We ran HSE06 + spin-orbit coupling on negative charge carriers (e⁻) in CdZn3Se4 [Amm2, no. 38] and found that its highest power factor over relaxation time (300 K) is 1.5 ×10¹⁰ W/(m K² s), its highest power factor over relaxation time (600 K) is 4.0 ×10¹⁰ W/(m K² s) and its highest power factor over relaxation time (900 K) is 7.1 ×10¹⁰ W/(m K² s). When positive charge carriers (holes) in rhombohedral GeTe is calculated with HSE06 + spin-orbit coupling, the highest power factor over relaxation time (with a coefficient of at least 100 microvolt per K, 300 K) is 18 ×10¹⁰ W/(m K² s). When positive charge carriers (holes) in Ba5Bi2OSe [P4/mmm, no. 123] is calculated with r2SCAN + spin-orbit coupling (remark: The undoped crystal's own electrons and holes change the coefficient by 10 μV/K or more up to 10¹⁸ per cm³ at 600 K and up to 10¹⁹ at 900 K, and the second set's often at heavier doping and lower temperature too. Those values hang on the gap, and on giving electrons and holes the same relaxation time. r2SCAN usually makes a gap too narrow. HSE06 gives these bands a gap of 0.44 eV), the highest power factor over relaxation time (300 K) is 3.3 ×10¹⁰ W/(m K² s), the highest power factor over relaxation time (600 K) is 6.5 ×10¹⁰ W/(m K² s) and the highest power factor over relaxation time (900 K) is 9.2 ×10¹⁰ W/(m K² s). When negative charge carriers (e⁻) in AuInS2 [P6_3/mmc, no. 194] is calculated with HSE06 + spin-orbit coupling, the highest power factor over relaxation time (with a coefficient of at least 100 microvolt per K, 300 K) is 2.4 ×10¹⁰ W/(m K² s) and the highest power factor over relaxation time (with a coefficient of at least 100 microvolt per K, 600 K) is 21 ×10¹⁰ W/(m K² s). We ran r2SCAN + spin-orbit coupling on positive charge carriers (holes) in BaGe2S5 [Fd-3m, no. 227] and found that its highest power factor over relaxation time (300 K) is 15 ×10¹⁰ W/(m K² s), its highest power factor over relaxation time (600 K) is 27 ×10¹⁰ W/(m K² s) and its highest power factor over relaxation time (900 K) is 34 ×10¹⁰ W/(m K² s). We ran r2SCAN + spin-orbit coupling on negative charge carriers (e⁻) in CsNaTe [P4/nmm, no. 129] and found that its highest power factor over relaxation time (300 K) is 4.0 ×10¹⁰ W/(m K² s), its highest power factor over relaxation time (600 K) is 13 ×10¹⁰ W/(m K² s) and its highest power factor over relaxation time (900 K) is 24 ×10¹⁰ W/(m K² s). When electrons in SrAg2O2 [I41/amd] is calculated with r2SCAN + spin-orbit coupling, the highest power factor over relaxation time (300 K) is 6.2 ×10¹⁰ W/(m K² s), the highest power factor over relaxation time (600 K) is 15 ×10¹⁰ W/(m K² s) and the highest power factor over relaxation time (900 K) is 25 ×10¹⁰ W/(m K² s). We ran HSE06 + spin-orbit coupling on positive charge carriers (holes) in ZnGa2Se2S2 [C2, no. 5] and found that its highest power factor over relaxation time (300 K) is 15 ×10¹⁰ W/(m K² s), its highest power factor over relaxation time (600 K) is 42 ×10¹⁰ W/(m K² s) and its highest power factor over relaxation time (900 K) is 66 ×10¹⁰ W/(m K² s). We ran r2SCAN + spin-orbit coupling on positive charge carriers (holes) in NaAuO2 [Cmcm, no. 63] and found that its highest power factor over relaxation time (300 K) is 14 ×10¹⁰ W/(m K² s), its highest power factor over relaxation time (600 K) is 35 ×10¹⁰ W/(m K² s) and its highest power factor over relaxation time (900 K) is 51 ×10¹⁰ W/(m K² s). When electrons in NaIO2F2 [Cmcm] is calculated with r2SCAN + spin-orbit coupling, the highest power factor over relaxation time (300 K) is 17 ×10¹⁰ W/(m K² s), the highest power factor over relaxation time (600 K) is 28 ×10¹⁰ W/(m K² s) and the highest power factor over relaxation time (900 K) is 34 ×10¹⁰ W/(m K² s). When positive charge carriers (holes) in MgCd4Se5 [I-4, no. 82] is calculated with HSE06 + spin-orbit coupling, the highest power factor over relaxation time (300 K) is 7.2 ×10¹⁰ W/(m K² s), the highest power factor over relaxation time (600 K) is 23 ×10¹⁰ W/(m K² s) and the highest power factor over relaxation time (900 K) is 40 ×10¹⁰ W/(m K² s). We ran HSE06 + spin-orbit coupling on positive charge carriers (holes) in Sb2Se3 [C2/m, no. 12] and found that its highest power factor over relaxation time (with a coefficient of at least 100 microvolt per K, 300 K) is 12 ×10¹⁰ W/(m K² s). When negative charge carriers (e⁻) in MgTa2S4 [Imm2, no. 44] is calculated with HSE06 + spin-orbit coupling, the highest power factor over relaxation time (300 K) is 17 ×10¹⁰ W/(m K² s), the highest power factor over relaxation time (600 K) is 46 ×10¹⁰ W/(m K² s) and the highest power factor over relaxation time (900 K) is 71 ×10¹⁰ W/(m K² s). We ran HSE06 + spin-orbit coupling on negative charge carriers (e⁻) in Ba5As2O2 [Ima2, no. 46] and found that its highest power factor over relaxation time (300 K) is 4.1 ×10¹⁰ W/(m K² s), its highest power factor over relaxation time (600 K) is 12 ×10¹⁰ W/(m K² s) and its highest power factor over relaxation time (900 K) is 20 ×10¹⁰ W/(m K² s). When positive charge carriers (holes) in CuGaSeS [I2_12_12_1, no. 24] is calculated with HSE06 + spin-orbit coupling, the highest power factor over relaxation time (300 K) is 13 ×10¹⁰ W/(m K² s), the highest power factor over relaxation time (600 K) is 44 ×10¹⁰ W/(m K² s) and the highest power factor over relaxation time (900 K) is 73 ×10¹⁰ W/(m K² s). We ran HSE06 + spin-orbit coupling on negative charge carriers (e⁻) in AgCu2PSe4 [I-42m, no. 121] and found that its highest power factor over relaxation time (with a coefficient of at least 100 microvolt per K, 300 K) is 1.4 ×10¹⁰ W/(m K² s) and its highest power factor over relaxation time (with a coefficient of at least 100 microvolt per K, 600 K) is 15 ×10¹⁰ W/(m K² s). When positive charge carriers (holes) in AgIn2PSe2 [I-4m2, no. 119] is calculated with HSE06 + spin-orbit coupling, the highest power factor over relaxation time (with a coefficient of at least 100 microvolt per K, 300 K) is 9.2 ×10¹⁰ W/(m K² s). We ran r2SCAN + spin-orbit coupling on positive charge carriers (holes) in Li6TeO6 [R-3, no. 148] (remark: The holes are so heavy that they may hop rather than move in bands, which the calculation assumes) and found that its highest power factor over relaxation time (300 K) is 27 ×10¹⁰ W/(m K² s), its highest power factor over relaxation time (600 K) is 28 ×10¹⁰ W/(m K² s) and its highest power factor over relaxation time (900 K) is 27 ×10¹⁰ W/(m K² s). When positive charge carriers (holes) in D022 VAl3 is calculated with r2SCAN + spin-orbit coupling (remark: The undoped crystal's own electrons and holes change the coefficient by 10 μV/K or more up to 10²¹ per cm³ at 300 K, up to 10²¹ at 600 K and up to 10²¹ at 900 K, and the second set's often at heavier doping and lower temperature too. Those values hang on the overlap, and on giving electrons and holes the same relaxation time. HSE06 gives these bands no gap), the highest power factor over relaxation time (300 K) is 8.8 ×10¹⁰ W/(m K² s), the highest power factor over relaxation time (600 K) is 13 ×10¹⁰ W/(m K² s) and the highest power factor over relaxation time (900 K) is 16 ×10¹⁰ W/(m K² s). When electrons in SnV4O12 [C2] is calculated with r2SCAN + spin-orbit coupling (remark: The electrons are so heavy that they may hop rather than move in bands, which the calculation assumes), the highest power factor over relaxation time (300 K) is 8.3 ×10¹⁰ W/(m K² s), the highest power factor over relaxation time (600 K) is 9.0 ×10¹⁰ W/(m K² s) and the highest power factor over relaxation time (900 K) is 9.3 ×10¹⁰ W/(m K² s). We ran HSE06 + spin-orbit coupling on negative charge carriers (e⁻) in La2CuAlS5 [Cmc2_1, no. 36] and found that its highest power factor over relaxation time (300 K) is 4.1 ×10¹⁰ W/(m K² s), its highest power factor over relaxation time (600 K) is 11 ×10¹⁰ W/(m K² s) and its highest power factor over relaxation time (900 K) is 18 ×10¹⁰ W/(m K² s). When negative charge carriers (e⁻) in Y4Zr3O12 [P-1, no. 2] is calculated with HSE06 + spin-orbit coupling, the highest power factor over relaxation time (300 K) is 7.1 ×10¹⁰ W/(m K² s), the highest power factor over relaxation time (600 K) is 15 ×10¹⁰ W/(m K² s) and the highest power factor over relaxation time (900 K) is 17 ×10¹⁰ W/(m K² s). When positive charge carriers (holes) in LaIrGe3 [I4mm, no. 107] is calculated with HSE06 + spin-orbit coupling, the highest power factor over relaxation time (300 K) is 0.084 ×10¹⁰ W/(m K² s), the highest power factor over relaxation time (600 K) is 0.20 ×10¹⁰ W/(m K² s) and the highest power factor over relaxation time (900 K) is 0.27 ×10¹⁰ W/(m K² s). We ran r2SCAN + spin-orbit coupling on negative charge carriers (e⁻) in half-Heusler VCoSn (remark: The undoped crystal's own electrons and holes change the coefficient by 10 μV/K or more up to 10¹⁸ per cm³ at 600 K and up to 10¹⁹ at 900 K, and the second set's often at heavier doping and lower temperature too. Those values hang on the gap, and on giving electrons and holes the same relaxation time) and found that its highest power factor over relaxation time (300 K) is 11 ×10¹⁰ W/(m K² s), its highest power factor over relaxation time (600 K) is 34 ×10¹⁰ W/(m K² s) and its highest power factor over relaxation time (900 K) is 53 ×10¹⁰ W/(m K² s).